Calculations on Cl₉Cs₃Na₂U (No. 164) with HSE06 hybrid DFT yield a calculated Eg^dir of 3.29 eV. With HSE06 hybrid DFT, we obtain for As₂In₃LiSe₂ (No. 115) a calculated Eg^dir of 1.15 eV and a calculated band-gap energy (incl. SOC) of 1.05 eV. Calculations on EuGeK₂Se₅ (No. 14) with HSE06 hybrid DFT yield a calculated Eg^dir of 1.66 eV. Experiment gives it a band gap of 1.84 eV (monoclinic). Calculations on Sr3CaN2Cl2 (Cm) with HSE06 hybrid DFT yield a calculated Eg^dir of 3.02 eV and a calculated band-gap energy (incl. SOC) of 3.01 eV. Calculations on AgScSrTe₃ (No. 63) with HSE06 hybrid DFT yield a calculated Eg^dir of 1.33 eV, a calculated band-gap energy (incl. SOC) of 0.84 eV and a calculated minimum vertical band gap in the presence of SOC of 1.09 eV. With HSE06 hybrid DFT, we obtain for F₈Pb₂Sn (No. 12) a calculated Eg^dir of 5.69 eV, a calculated band-gap energy (incl. SOC) of 5.28 eV and a calculated minimum vertical band gap in the presence of SOC of 5.53 eV. Calculations on Cd₂NaO₄Tl (No. 139) with HSE06 hybrid DFT yield a calculated Eg^dir of 2.05 eV, a calculated band-gap energy (incl. SOC) of 0.90 eV and a calculated minimum vertical band gap in the presence of SOC of 2.03 eV. With HSE06 hybrid DFT, we obtain for Cd₂Cs₂SeTe₂ (No. 12) a calculated Eg^dir of 2.27 eV, a calculated band-gap energy (incl. SOC) of 2.10 eV and a calculated minimum vertical band gap in the presence of SOC of 2.10 eV. With HSE06 hybrid DFT, we obtain for Ca₂MnN₃ (No. 64) a calculated Eg^dir of 1.78 eV. With HSE06 hybrid DFT, we obtain for K₂S₄SrTh (No. 10) a calculated Eg^dir of 3.26 eV, a calculated band-gap energy (incl. SOC) of 3.24 eV and a calculated minimum vertical band gap in the presence of SOC of 3.24 eV. With HSE06 hybrid DFT, we obtain for Ra2SrTi3O9 (Cmm2) a calculated Eg^dir of 3.56 eV, a calculated band-gap energy (incl. SOC) of 3.36 eV and a calculated minimum vertical band gap in the presence of SOC of 3.49 eV. Calculations on CaO₃Ti (No. 14) with r2SCAN meta-GGA yield a calculated Eg^dir of 4.10 eV. In experiments on CaO3Ti (orthorhombic perovskite, Pnma), the smallest direct gap is 3.5 eV (Gamma-Gamma, approximate).